We ran DD-RSH-CAM on V_As⁰ (site 4 of 5) in In₂Al₅P₂As₅ in Cm (simulation box of 42 atoms) and found that its largest on-site spin moment is 0.049 Bohr magnetons.